compound	system	functional	remark	result
monoclinic hafnia	nearest-neighbor In_Hf–V_O pair, lowest formation energy configuration for each q	HSEsol	not checked against measurements	lowest eigenvalue of the elastic dipole tensor in charge state -1, with the Fermi level at the VBM (positive for lattice expansion) -0.6 eV; second-largest principal value of the elastic dipole tensor Pij at q = -1 with the Fermi level at the valence band edge (positive sign for expansion) 1.8 eV; largest principal elastic dipole component, q = -1, Fermi level referenced to and set at the VBM (positive sign for lattice dilation) 3.5 eV
isolated Ti adatom on W(100)	-	RPBE	the same calculation in r2SCAN+rVV10 missed its lab check on barriers	adatom migration barrier for hopping in the most favourable direction 1.105 eV; second-lowest directional hopping barrier for surface diffusion 1.235 eV
hydrogen-terminated Ge(110) surface	reaction GeH3SiH3(g) + H* → SiH3* + GeH4(g) (exchange with a surface group; the two bonds swap partners) at a surface Ge atom, surface supercell of 1.36 nm²	rev-vdW-DF2//r²SCAN+rVV10	not checked against measurements	pre-reaction adsorption energy, negative when bound -0.23 eV; ΔE_rxn from the separated reactants to the separated products -0.22 eV; E(adsorbed products) − E(separated reactants), before desorption -0.37 eV; E_des of the gaseous product 0.16 eV
perovskite BaZrO₃ supercell of 8 formula units with 1 Ba replaced by Bi and another 1 by Na	Pm-symmetry configuration, lowest in energy of those found, stress σ = 0	DD-PBE0 on r²SCAN+rVV10 geometries	not checked against measurements	calculated E_gap 5.16 eV